TlCrPa<sub>2</sub>O<sub>8</sub> in #65 | DFT-r2SCAN | average volume per atom: 13.7 Å³ per atom
Y<sub>2</sub>Mg<sub>3</sub>Pd<sub>2</sub> in #12 | DFT-r2SCAN | average volume per atom: 21.8 Å³ per atom
FeIr<sub>4</sub>CuGa<sub>2</sub> in #123 | DFT-r2SCAN | average volume per atom: 13.5 Å³ per atom
C<sub>13</sub>H<sub>12</sub>MnN<sub>8</sub> in #2 | r²SCAN+rVV10 | average volume per atom: 10.0 Å³ per atom
HfAgAuZn in #216 | DFT-r2SCAN | average volume per atom: 17.2 Å³ per atom
Ti2ON in P4/mmm | DFT-r2SCAN | average volume per atom: 9.6 Å³ per atom
Ce5Al in P6/mmm | DFT-r2SCAN | average volume per atom: 26.1 Å³ per atom
BaAu<sub>2</sub>SnGe in #129 | DFT-r2SCAN | average volume per atom: 24.4 Å³ per atom
CsAgTe<sub>3</sub> in #15 | r²SCAN+rVV10 | average volume per atom: 37.5 Å³ per atom
GaAgK2F6 in Fm-3m, #225 | DFT-r2SCAN | average volume per atom: 15.4 Å³ per atom
BeH2Br2 in C2/c | r²SCAN+rVV10 | average volume per atom: 18.4 Å³ per atom
La<sub>2</sub>Co<sub>2</sub>Ga in #71 | DFT-r2SCAN | average volume per atom: 20.9 Å³ per atom
RbNaCeF<sub>6</sub> in #163 | DFT-r2SCAN | average volume per atom: 20.3 Å³ per atom
YbCo<sub>4</sub>O<sub>8</sub> in #12 | r²SCAN+U | average volume per atom: 10.9 Å³ per atom
Ba<sub>8</sub>AgGe<sub>2</sub> in #12 | DFT-r2SCAN | average volume per atom: 44.0 Å³ per atom
FeAl<sub>2</sub>S<sub>4</sub> in #82 | DFT-r2SCAN | average volume per atom: 21.1 Å³ per atom
Ni8ZnSi2 in Immm | DFT-r2SCAN | average volume per atom: 11.0 Å³ per atom
Tl<sub>2</sub>CdP<sub>2</sub>O<sub>7</sub> in #15 | DFT-r2SCAN | average volume per atom: 14.7 Å³ per atom
WMo<sub>2</sub> in #69 | DFT-r2SCAN | average volume per atom: 15.7 Å³ per atom
ScFeGeH in #129 | DFT-r2SCAN | average volume per atom: 12.6 Å³ per atom
CaPaNb<sub>2</sub>O<sub>8</sub> in #82 | DFT-r2SCAN | average volume per atom: 12.9 Å³ per atom
Sr<sub>2</sub>Au<sub>6</sub>Si in #225 | DFT-r2SCAN | average volume per atom: 21.7 Å³ per atom
Co<sub>2</sub>Ni<sub>5</sub>Cu<sub>2</sub> in #12 | DFT-r2SCAN | average volume per atom: 10.8 Å³ per atom
LaNi<sub>2</sub>Ga in #51 | DFT-r2SCAN | average volume per atom: 17.7 Å³ per atom